Simulation summary

According to hybrid DFT (HSE06), an oxygen–zinc divacancy in zinc oxide ZnO (charge +2, spin 1, about Cs symmetry, nucleus: Zn with 4 O at 1.94 to 2.01 Å, 2.01 Å from the atom with the most spin, mean of 2 alike, the higher in isotropic coupling's size of 2 such) (remark: the isotropic part lacks core polarization) has a ⁶⁷Zn isotropic hyperfine interaction A_iso of -9.78 MHz and an axial hyperfine parameter b(⁶⁷Zn) (where A∥ = a + 2b) of 1.21 MHz. According to r2SCAN on HSE06 geometries, a fluorine-for-oxygen substitution complexed with the fluorine interstitial in indium gallium zinc oxide InGaZnO4 [P2/m] (Ga and Zn ordered in rows, charge +1, spin 1/2, on the O site with 2 Ga and 2 Zn at a mean 1.99 Å, about C1 symmetry, nucleus: Zn with 5 O at 1.96 to 2.13 Å, 2.13 Å from the atom with the most spin) (remark: the isotropic part lacks core polarization) has a ⁶⁷Zn isotropic hyperfine interaction A_iso of -21.8 MHz and an axial hyperfine parameter b(⁶⁷Zn) (where A∥ = a + 2b) of 1.79 MHz.